Simulation summary

According to PBE0-D3(BJ)//ωB97X-D3(BJ), dissociative electron attachment to gas-phase TaCl(OH) producing TaCl⁻ and OH (remark: not checked against measurements; includes a large, rough spin-orbit shift; a ground state's spin is unsure) has a minimum energy thermochemically required for the reaction at 0 K of 4.48 eV. At the PBE0-D3(BJ)//ωB97X-D3(BJ) level, the In⁺ + NH3 + 2e⁻ product channel in the electron ionization of gas-phase In(NH3) (remark: not checked against measurements) shows a minimum energy thermochemically required for the reaction at 0 K of 6.12 eV. According to B2GP-PLYP-D3(BJ)//ωB97X-D3(BJ), the reaction GaF3(g) + e⁻ → GaF2⁺(g) + F(g) + 2e⁻ (remark: not checked against measurements) has a minimum energy thermochemically required for the reaction at 0 K of 14.37 eV. At the B2GP-PLYP-D3(BJ)//ωB97X-D3(BJ) level, the gas-phase dissociative ionization e⁻ + SiCl4(NHMe2) → SiCl4⁺ + HNMe2 + 2 e⁻ (remark: not checked against measurements) shows a minimum energy thermochemically required for the reaction at 0 K of 11.55 eV. According to ωB97M-V//ωB97X-D3(BJ), the gas-phase dissociative electron attachment e⁻ + AlMe2(SiMe3) → AlMe2 + SiMe3⁻ (remark: not checked against measurements) has a minimum energy thermochemically required for the reaction at 0 K of 2.10 eV. According to B2GP-PLYP-D3(BJ)//ωB97X-D3(BJ), the reaction AsH3(g) + e⁻ → AsH2⁺(g) + H⁻(g) + e⁻ (remark: not checked against measurements) has a minimum energy thermochemically required for the reaction at 0 K of 11.87 eV. At the r2SCAN-D4//ωB97X-D3(BJ) level, the gas-phase ion-pair formation e⁻ + Fe(CO)4(NCMe) → Fe(CO)4⁻ + MeCN⁺ + e⁻ (NCMe: acetonitrile) (remark: not checked against measurements; the double hybrid and the other functionals disagree) shows a minimum energy thermochemically required for the reaction at 0 K of 10.25 eV. According to CCSD(T)//ωB97X-D3(BJ), the reaction CH2Cl2(g) + e⁻ → CH2Cl⁺(g) + Cl(g) + 2e⁻ has a minimum energy thermochemically required for the reaction at 0 K of 12.02 eV.